Simulation summary

Q: What does DFT (r2SCAN) give for Cu1 Ir2 Mg1 Sc4 (space group R-3m)?
A: The worst-axis resistivity scaling figure of merit ρ_0 × λ is 16.0 ×10⁻¹⁶ Ω m².

Task: estimate the DFT (r2SCAN) result for Ir3 Ru3 W2 (space group Pm).
Answer: worst-axis resistivity scaling figure of merit ρ_0 × λ 13.4 ×10⁻¹⁶ Ω m²

Q: What does DFT (r2SCAN) give for Ca2In3Sn4 (space group C2/m)?
A: The worst-axis resistivity scaling figure of merit ρ_0 × λ is 19.5 ×10⁻¹⁶ Ω m².

Task: estimate the DFT (r2SCAN) result for Mo3 Nb2 Ti2 (space group C2/m).
Answer: worst-axis resistivity scaling figure of merit ρ_0 × λ 11.2 ×10⁻¹⁶ Ω m²

Task: estimate the DFT (r2SCAN) result for La3 Sn4 Sr2 (space group P21/c).
Answer: worst-axis resistivity scaling figure of merit ρ_0 × λ 202 ×10⁻¹⁶ Ω m² and transport spin polarisation 78 %

Q: What does DFT (r2SCAN) give for As4 Cu3 La2 Ni1 (space group P-4m2)?
A: The worst-axis resistivity scaling figure of merit ρ_0 × λ is 55.4 ×10⁻¹⁶ Ω m².

Task: estimate the DFT (r2SCAN) result for Al1 Au1 Sm1 (space group Pnma).
Answer: worst-axis resistivity scaling figure of merit ρ_0 × λ 29.5 ×10⁻¹⁶ Ω m²

Task: estimate the DFT (r2SCAN) result for Mn3C (space group P6322).
Answer: worst-axis resistivity scaling figure of merit ρ_0 × λ 24.9 ×10⁻¹⁶ Ω m²

Q: What does DFT (r2SCAN) give for Mg2Pd3Al2 (space group R-3m)?
A: The worst-axis resistivity scaling figure of merit ρ_0 × λ is 16.7 ×10⁻¹⁶ Ω m².

Task: estimate the DFT (r2SCAN) result for Ca1 Co1 P1 (space group C2/m).
Answer: worst-axis resistivity scaling figure of merit ρ_0 × λ 64.0 ×10⁻¹⁶ Ω m²

Task: estimate the DFT (r2SCAN) result for Cu1 Mg4 Pd15 (space group P4/mmm).
Answer: worst-axis resistivity scaling figure of merit ρ_0 × λ 10.2 ×10⁻¹⁶ Ω m²

Q: What does DFT (r2SCAN) give for Al6 Ir5 Rh1 (space group Cmmm)?
A: The worst-axis resistivity scaling figure of merit ρ_0 × λ is 24.8 ×10⁻¹⁶ Ω m².

Task: estimate the DFT (r2SCAN) result for PdPtBi2 (space group P-3m1).
Answer: worst-axis resistivity scaling figure of merit ρ_0 × λ 13.5 ×10⁻¹⁶ Ω m²

Q: What does DFT (r2SCAN) give for Ca1 Cu1 Ni1 (space group Cm)?
A: The worst-axis resistivity scaling figure of merit ρ_0 × λ is 18.3 ×10⁻¹⁶ Ω m².

Q: What does DFT (r2SCAN) give for Mn1 Mo5 Nb6 (space group Immm)?
A: The worst-axis resistivity scaling figure of merit ρ_0 × λ is 19.1 ×10⁻¹⁶ Ω m².

Task: estimate the DFT (r2SCAN) result for Cu1 S1 Se1 (space group P2/m).
Answer: worst-axis resistivity scaling figure of merit ρ_0 × λ 16.7 ×10⁻¹⁶ Ω m²